{"compound": "La/Ta co-doped orthorhombic Pbcn Hf0.5Zr0.5O2 with 3.12% La and 3.12% Ta on the cation sites", "system": "relaxed lattice parameters and positions (zero stress), one Hf15Zr15LaTaO64 SQS, no configurational averaging", "method": "DFT-PBEsol", "remark": "not checked against measurements", "shortest lattice parameter of the pseudocubic cell [Å]": 4.969, "median of the three pseudocubic lattice parameters [Å]": 5.202, "longest pseudocubic lattice parameter [Å]": 5.682}
{"compound": "gallium-doped tetragonal ZrO2 (space group P42/nmc) with Ga on 6.25% of its cation sites and compensating vacancies on 1.56% of its O sites", "system": "polar-phase (111) in-plane lattice, ε_∥ = -2%, this phase in its lowest-energy epitaxial orientation, single quasirandom Zr30Ga2O63 supercell", "method": "r²SCAN+rVV10", "remark": "not checked against measurements", "shortest lattice parameter of the pseudocubic cell [Å]": 5.057, "median of the three pseudocubic lattice parameters [Å]": 5.066, "longest pseudocubic lattice parameter [Å]": 5.209}
{"compound": "Hf0.5Zr0.5O2:Y (6.25 cat%) in the monoclinic P21/c phase with compensating V_O on 1.56% of sites", "system": "polar-phase (001) in-plane lattice, ε_∥ = 0%, this phase in its lowest-energy epitaxial orientation, single quasirandom Hf15Zr15Y2O63 supercell", "method": "r²SCAN+rVV10", "remark": "not checked against measurements", "shortest lattice parameter of the pseudocubic cell [Å]": 5.055, "median of the three pseudocubic lattice parameters [Å]": 5.262, "longest pseudocubic lattice parameter [Å]": 5.295}
{"compound": "tetragonal (P42/nmc) HfO2 with Ba on 3.12% of the cation sites and compensating vacancies on 1.56% of the O sites", "system": "clamped to the polar phase's (001) plane at 0% biaxial strain, in its own lowest orientation, one quasi-random Hf31BaO63 cell", "method": "DFT-PBEsol", "remark": "not checked against measurements; the tetragonal cell is distorted, and is tetragonal only on average", "shortest lattice parameter of the pseudocubic cell [Å]": 5.020, "median of the three pseudocubic lattice parameters [Å]": 5.098, "longest pseudocubic lattice parameter [Å]": 5.249}
{"compound": "Fe-doped Pbcn HfO2 (6.25 cat.% Fe) with compensating O vacancies on 1.56% of O sites", "system": "relaxed lattice parameters and positions (zero stress), one Hf30Fe2O63 SQS, no configurational averaging", "method": "r²SCAN+rVV10", "remark": "not checked against measurements", "shortest lattice parameter of the pseudocubic cell [Å]": 4.898, "median of the three pseudocubic lattice parameters [Å]": 5.191, "longest pseudocubic lattice parameter [Å]": 5.686}
{"compound": "tetragonal (P42/nmc) ZrO2 with Ge on 6.25% of the cation sites", "system": "clamped to the polar phase's (111) plane at -2% biaxial strain, in its own lowest orientation, one quasi-random Zr30Ge2O64 cell", "method": "DFT (r2SCAN)", "remark": "not checked against measurements", "shortest lattice parameter of the pseudocubic cell [Å]": 5.068, "median of the three pseudocubic lattice parameters [Å]": 5.073, "longest pseudocubic lattice parameter [Å]": 5.267}
{"compound": "HfO2 in the tetragonal P42/nmc phase with 6.25% yttrium and 6.25% tantalum substitution on the cation sublattice", "system": "relaxed lattice parameters and positions (zero stress), one Hf28Y2Ta2O64 SQS, no configurational averaging", "method": "r²SCAN+rVV10", "remark": "not checked against measurements; the tetragonal cell is distorted, and is tetragonal only on average", "shortest lattice parameter of the pseudocubic cell [Å]": 5.070, "median of the three pseudocubic lattice parameters [Å]": 5.072, "longest pseudocubic lattice parameter [Å]": 5.186}
{"compound": "Pca2₁ ZrO2 with 6.25% Sc on cation sites, compensated by vacancies on 1.56% of O sites", "system": "polar-phase (111) in-plane lattice, ε_∥ = -2%, this phase in its lowest-energy epitaxial orientation, single quasirandom Zr30Sc2O63 supercell", "method": "DFT-PBEsol", "remark": "not checked against measurements", "shortest lattice parameter of the pseudocubic cell [Å]": 5.019, "median of the three pseudocubic lattice parameters [Å]": 5.052, "longest pseudocubic lattice parameter [Å]": 5.199}
{"compound": "Si-doped m-Hf0.5Zr0.5O2 (P21/c), 6.25 cat% Si", "system": "polar-phase (111) in-plane lattice, ε_∥ = +2%, this phase in its lowest-energy epitaxial orientation, single quasirandom Hf15Zr15Si2O64 supercell", "method": "r²SCAN+rVV10", "remark": "not checked against measurements", "shortest lattice parameter of the pseudocubic cell [Å]": 4.958, "median of the three pseudocubic lattice parameters [Å]": 5.167, "longest pseudocubic lattice parameter [Å]": 5.263}
{"compound": "HfO2 in space group Pca2₁ (No. 29)", "system": "epitaxial constraint: polar phase (001), biaxial strain +3%, orientation chosen by lowest energy for this phase", "method": "DFT (LDA)", "remark": "not checked against measurements", "shortest lattice parameter of the pseudocubic cell [Å]": 4.877, "median of the three pseudocubic lattice parameters [Å]": 5.127, "longest pseudocubic lattice parameter [Å]": 5.338}
{"compound": "P21/c HfO2 with 12.5% of the cations replaced by Al and 12.5% by Ta", "system": "relaxed lattice parameters and positions (zero stress), one Hf24Al4Ta4O64 SQS, no configurational averaging", "method": "DFT-PBEsol", "remark": "not checked against measurements", "shortest lattice parameter of the pseudocubic cell [Å]": 5.038, "median of the three pseudocubic lattice parameters [Å]": 5.074, "longest pseudocubic lattice parameter [Å]": 5.263}
{"compound": "vacancy-compensated Yb-doped ZrO2 in the antipolar Pbca structure, 12.5% Yb on cation sites, 3.12% V_O on O sites", "system": "relaxed lattice parameters and positions (zero stress), one Zr28Yb4O62 SQS, no configurational averaging", "method": "DFT-PBEsol", "remark": "not checked against measurements", "shortest lattice parameter of the pseudocubic cell [Å]": 5.073, "median of the three pseudocubic lattice parameters [Å]": 5.116, "longest pseudocubic lattice parameter [Å]": 5.242}
{"compound": "vacancy-compensated Ca-doped Hf0.5Zr0.5O2 in the antipolar Pbca structure, 3.12% Ca on cation sites, 1.56% V_O on O sites", "system": "polar-phase (111) in-plane lattice, ε_∥ = +1%, this phase in its lowest-energy epitaxial orientation, single quasirandom Zr16Hf15CaO63 supercell", "method": "r²SCAN+rVV10", "remark": "not checked against measurements", "shortest lattice parameter of the pseudocubic cell [Å]": 5.052, "median of the three pseudocubic lattice parameters [Å]": 5.105, "longest pseudocubic lattice parameter [Å]": 5.274}
{"compound": "Ce-doped m-ZrO2 (P21/c), 6.25 cat% Ce", "system": "polar-phase (001) in-plane lattice, ε_∥ = -2%, this phase in its lowest-energy epitaxial orientation, single quasirandom Zr30Ce2O64 supercell", "method": "DFT-PBEsol", "remark": "not checked against measurements", "shortest lattice parameter of the pseudocubic cell [Å]": 4.976, "median of the three pseudocubic lattice parameters [Å]": 5.168, "longest pseudocubic lattice parameter [Å]": 5.403}
{"compound": "strontium-doped tetragonal ZrO2 (space group P42/nmc) with Sr on 6.25% of its cation sites and compensating vacancies on 3.12% of its O sites", "system": "polar-phase (001) in-plane lattice, ε_∥ = 0%, this phase in its lowest-energy epitaxial orientation, single quasirandom Zr30Sr2O62 supercell", "method": "r²SCAN+rVV10", "remark": "not checked against measurements; the tetragonal cell is distorted, and is tetragonal only on average", "shortest lattice parameter of the pseudocubic cell [Å]": 5.067, "median of the three pseudocubic lattice parameters [Å]": 5.130, "longest pseudocubic lattice parameter [Å]": 5.293}
{"compound": "antipolar orthorhombic (Pbca) Hf0.5Zr0.5O2 with In on 3.12% of the cation sites and Ta on 3.12% of the cation sites", "system": "stress-free, one quasi-random Hf15Zr15InTaO64 cell", "method": "DFT (LDA)", "remark": "not checked against measurements", "shortest lattice parameter of the pseudocubic cell [Å]": 4.966, "median of the three pseudocubic lattice parameters [Å]": 5.016, "longest pseudocubic lattice parameter [Å]": 5.191}
{"compound": "50 cat% Zr-doped t-HfO2 (P42/nmc) with dopants filling, one after another, neighboring cation layers normal to the polar-phase a axis", "system": "Hf16Zr16O64 cell at its equilibrium lattice parameters", "method": "hybrid DFT (HSE06)", "shortest lattice parameter of the pseudocubic cell [Å]": 5.066, "median of the three pseudocubic lattice parameters [Å]": 5.066, "longest pseudocubic lattice parameter [Å]": 5.194}
{"compound": "substoichiometric antipolar Pbca HfO2 missing 1.56% of its oxygen atoms, with the vacancies uncompensated", "system": "Hf32O63 supercell in its lowest-energy orientation, clamped to the -2% biaxially strained (001) plane of the polar phase", "method": "DFT (LDA)", "remark": "not checked against measurements", "shortest lattice parameter of the pseudocubic cell [Å]": 4.877, "median of the three pseudocubic lattice parameters [Å]": 5.078, "longest pseudocubic lattice parameter [Å]": 5.178}
{"compound": "polar orthorhombic (Pca21) ZrO2 with Mg on 3.12% of the cation sites and compensating vacancies on 1.56% of the O sites", "system": "clamped to the polar phase's (001) plane at +3% biaxial strain, in its own lowest orientation, one quasi-random Zr31MgO63 cell", "method": "DFT (LDA)", "remark": "not checked against measurements", "shortest lattice parameter of the pseudocubic cell [Å]": 4.913, "median of the three pseudocubic lattice parameters [Å]": 5.165, "longest pseudocubic lattice parameter [Å]": 5.359}
{"compound": "Ti-substituted Hf0.5Zr0.5O2 with the tetragonal P42/nmc structure and an Ti cation fraction of 6.25%", "system": "polar-phase (111) in-plane lattice, ε_∥ = +3%, this phase in its lowest-energy epitaxial orientation, single quasirandom Hf15Zr15Ti2O64 supercell", "method": "r²SCAN+rVV10", "remark": "not checked against measurements; the tetragonal cell is distorted, and is tetragonal only on average", "shortest lattice parameter of the pseudocubic cell [Å]": 5.083, "median of the three pseudocubic lattice parameters [Å]": 5.105, "longest pseudocubic lattice parameter [Å]": 5.262}
{"compound": "Si-doped m-HfO2 (P21/c), 6.25 cat% Si", "system": "polar-phase (001) in-plane lattice, ε_∥ = -3%, this phase in its lowest-energy epitaxial orientation, single quasirandom Hf30Si2O64 supercell", "method": "DFT (r2SCAN)", "remark": "not checked against measurements", "shortest lattice parameter of the pseudocubic cell [Å]": 4.847, "median of the three pseudocubic lattice parameters [Å]": 5.139, "longest pseudocubic lattice parameter [Å]": 5.387}
{"compound": "antipolar orthorhombic (Pbca) ZrO2 co-doped with 3.12 cat.% Lu and 3.12 cat.% Ta", "system": "relaxed lattice parameters and positions (zero stress), one Zr30LuTaO64 SQS, no configurational averaging", "method": "DFT-PBEsol", "remark": "not checked against measurements", "shortest lattice parameter of the pseudocubic cell [Å]": 5.022, "median of the three pseudocubic lattice parameters [Å]": 5.072, "longest pseudocubic lattice parameter [Å]": 5.247}
{"compound": "Pca2₁ Hf0.5Zr0.5O2 with 6.25% Gd on cation sites, compensated by vacancies on 1.56% of O sites", "system": "polar-phase (111) in-plane lattice, ε_∥ = +2%, this phase in its lowest-energy epitaxial orientation, single quasirandom Hf15Zr15Gd2O63 supercell", "method": "DFT (LDA)", "remark": "not checked against measurements", "shortest lattice parameter of the pseudocubic cell [Å]": 5.059, "median of the three pseudocubic lattice parameters [Å]": 5.079, "longest pseudocubic lattice parameter [Å]": 5.249}
{"compound": "Sc-doped Pbcn Hf0.5Zr0.5O2 (6.25 cat.% Sc) with compensating O vacancies on 1.56% of O sites", "system": "polar-phase (001) in-plane lattice, ε_∥ = -2%, this phase in its lowest-energy epitaxial orientation, single quasirandom Hf15Zr15Sc2O63 supercell", "method": "DFT-PBEsol", "remark": "not checked against measurements", "shortest lattice parameter of the pseudocubic cell [Å]": 4.933, "median of the three pseudocubic lattice parameters [Å]": 5.128, "longest pseudocubic lattice parameter [Å]": 5.701}